DFT results

Compound	Theory	Total (electronic + ionic) dielectric constant	experimental value
zinc blende ZnTe	PBE0	10.0	static permittivity 10.4 (cubic, 300 K)